Computed values

r2SCAN+rVV10 predicts that a single Cu adatom on Ru(0001) with 0.25 ML W substituted into the top layer (remark: this method missed its lab check on metal adatoms; the added element's arrangement is assumed) has an adsorption energy from the free atom (negative if bound) of -3.771 eV.